Computed values

PBE0-D3(BJ) predicts that the gas-phase reaction CrO2(NMe2)2 → CrO2(NMe2) + NMe2 (remark: not checked against measurements) has a BDE at 298 K of 216.8 kJ mol⁻¹ and an entropy of reaction at 298 K and 1 bar of 197 J/(mol K).

DFT-r2SCAN predicts that V_O in a-In-Zn-O (In:Zn = 1:3) (N = 153 atoms, sample 2) (remark: a learned potential made the glass; not checked against measurements) has a long-range Em from the lowest-energy site in the +2 charge state of 1.44 eV.

detailed balance with unit sticking on optB88-vdW//rev-vdW-DF2 gives CH3C(CH2)CCH adsorbed on Ru/Si-terminated CsCl-type RuSi(110) (remark: the same calculation in rev-vdW-DF2 missed its lab check on binding energies) a common logarithm of the desorption rate coefficient k_des in s⁻¹ at 200 °C of -4.4, a common logarithm of the desorption rate coefficient k_des in s⁻¹ at 300 °C of -0.1 and a common logarithm of the desorption rate coefficient k_des in s⁻¹ at 400 °C of 2.8.

rev-vdW-DF2 predicts that the reaction SiF3CH3* → CH3* + SiF3* on Si-terminated tetragonal WSi2(112) (remark: not checked against measurements) has a reaction energy with each species adsorbed separately of -0.93 eV.

r2SCAN-D4//ωB97X-D3(BJ) predicts that ZrHCl → ZrH + Cl (gas phase) (remark: not checked against measurements; a ground state's spin is unsure) has a bond cleavage energy at 0 K of 5.16 eV.

PBE0-D3(BJ)//ωB97X-D3(BJ) gives the gas-phase dissociative electron attachment e⁻ + AsCl2(SMe) → AsCl2 + SMe⁻ (remark: not checked against measurements) a thermodynamic threshold energy at 0 K of 0.78 eV.

DFT-HSE06 predicts that As on O's site in HfO2 [Pca21] (on the 4a site with 3 Hf + 1 O neighbours at a mean 2.21 Å) (remark: a further charge may be stable; not checked against measurements) has a most positive stable charge of 5 e and a lowest charge state that is stable of -1 e.

r2SCAN-D4//ωB97X-D3(BJ) predicts that gaseous RhH(CO) (name: carbonylhydridorhodium) (remark: not checked against measurements) has a vertical ionization energy of 8.27 eV, an adiabatic ionization energy of 8.27 eV, a vertical electron affinity (VEA) of 0.71 eV, an adiabatic electron affinity EA_ad of 1.25 eV and an anion VDE of 2.14 eV.

optB86b-vdW on r2SCAN geometries gives Co on the Si site in titanium silicon carbide [P63/mmc, no. 194] (remark: not checked against measurements) a Co impurity formation energy, referenced to bulk Co and bulk Si of 1.39 eV.

DD-r2SCAN gives Pb on Si's site in α-quartz SiO2 [P3221] (in its lowest form at each charge) (remark: a doubtful state; not checked against measurements) a relaxation volume in charge state -2 with the Fermi level at the valence band maximum of 30.8 Å^3, a charge-state -2 relaxation volume, Fermi level pinned to the conduction band edge of -10.5 Å^3, a strain derivative of the defect formation energy, dE_f/dε, for biaxial tension in the (001) plane, q = -2, EF at the VBM of -179 meV/%, a lowest slope of formation energy vs. tensile strain among defect orientations, uniaxial stress along [100], charge -2, Fermi level at the valence band maximum of -122 meV/% and a maximum strain derivative of the defect formation energy over orientations, uniaxial tension along [100], charge state -2, Fermi level at the VBM of -18 meV/%.

CCSD(T)//ωB97X-D3(BJ) gives the gas-phase reaction e + HfCl4 → HfCl3 + Cl⁺ + 2e (remark: not checked against measurements) a thermodynamic threshold energy at 0 K of 18.10 eV.

PBEsol on r2SCAN+rVV10 geometries gives a short-circuited Mo(110)/Hf0.5Zr0.5O2(001)/Mo(110) capacitor with a polar Pca2_1 film (t = 8 cation layers, ordered alloy, bcc Mo strained to film, monodomain, abrupt interfaces, P = 0 for cubic fluorite, +1/2 F per outermost cation at top interface, P up (toward top)) (remark: not checked against measurements; includes any change in the interface's reconstruction) an energy change from the stoichiometric interface (relative to F2 at 0 K, uncorrected) of -4.04 eV per F added.

DD-r2SCAN gives a substitutional S impurity next to a substitutional Sn impurity in silicon (total magnetization (μB): 0 for q = +2, 1 for q = +1) a (+2/+1) level relative to the valence band maximum of 0.54 eV and a (+2/+1) level's depth below the conduction band minimum of 0.61 eV.

r2SCAN with half a core hole predicts that the O atom (of those within 4 Å) whose 1s level changes most at an O vacancy (charge 0) in amorphous Ga2O3 (remark: such values missed their lab check; a learned potential made the glass; some sites include a lasting rearrangement of the glass) has a shift of the intensity-weighted mean energy of the oxygen K-edge absorption from the same atom's defect-free value, averaged across 17 sites of -0.19 eV, an O K-edge absorption centroid shift relative to the same atom without the defect, minimum over 17 sites of -0.61 eV, a highest value over 17 sites of the oxygen K-edge X-ray absorption centroid shift, referenced to the same atom without the defect of 0.33 eV, a variability (1 SD) of the shift in the intensity-weighted mean energy of the O K-edge absorption across 17 sites of 0.26 eV, a shift of the centroid of the O K-edge absorption (relative to the same atom without the defect, mean over the 12 sites where it's bonded to 3 Ga) of -0.14 eV and a shift of the centroid of the O K-edge absorption (relative to the same atom without the defect, mean over the 3 sites where it's bonded to 4 Ga) of -0.24 eV.

r2SCAN+rVV10 predicts that the reaction MoCl5 → MoCl4* + Cl* at a full inhibitor layer of 3-hexyne (bound by hexyne → C6H9* + ½ H2; 2.7 per nm²) on clean Cu(111) (A = 1.48 nm² per cell) (remark: not checked against measurements; the inhibitors move aside, over an unknown barrier) has an energy change of reaction from isolated reactants to adsorbed products of -2.23 eV.

PW6B95-D3(BJ)//ωB97X-D3(BJ) predicts that the reactant complex of the gas-phase ligand exchange Ru(Me-amd)2(CO)2 + AlH3 → RuH(Me-amd)(CO)2 + AlH2(Me-amd) (singlet; Me-amd: N,N'-dimethylacetamidinate) (remark: not checked against measurements) has a H_rel (298 K, separated reactants as zero) of -119.6 kJ mol⁻¹.